{"compound": "Ca3O4Zn", "space_group": "Cmmm", "method": "r2SCAN", "effective hole mass along the crystallographic c axis [mₑ]": 0.95, "hole effective mass along the a axis [mₑ]": 1.8, "mh* along b [mₑ]": 11}
{"compound": "C3GaY3", "space_group": "Pmma", "method": "r2SCAN", "absorption cross section per unit volume of a small sphere in water from 400 to 700 nm [μm²/μm³]": 20, "absorption cross section per unit volume of a small sphere in water from 700 to 1350 nm [μm²/μm³]": 9.5}
{"compound": "C8H20N14Ni", "space_group": "P-1", "method": "r²SCAN+rVV10 shifted to the HSE06 gap", "theoretical absorption onset energy minus bandgap [eV]": 0.11, "energy at which direct absorption first reaches 10 per micrometre [eV]": 3.30, "optical absorption coefficient for vertical transitions at a wavelength of 589 nm [per μm]": 0.00, "photovoltaic efficiency limit of a 0.5 μm film from direct optical transitions [%]": 8.4}
{"compound": "As2K2NaTl", "space_group": "Ibam", "method": "r²SCAN+rVV10", "minimum Tl–As interatomic distance [angstrom]": 2.80, "minimum Na–As interatomic distance [angstrom]": 2.98, "minimum K–As interatomic distance [angstrom]": 3.40}